Calculated properties

When phosphorus substituting for selenium in 2H-tungsten diselenide in P6_3/mmc (2H polytype, at the measured lattice, charge -1, C3v symmetry) is calculated with HSE06, the average P–W bond length over 3 bonds to the defect P is 2.433 Å.